At the DFT (LDA) level, orthorhombic Co2GaAs (Pmm2) (compare: mixture) shows a calculated band gap in LDA of 0.00 eV. According to DFT (LDA), trigonal Zr5TiN6 (P-3m1) (compare: mixture) has a calculated band gap in LDA of 0.00 eV.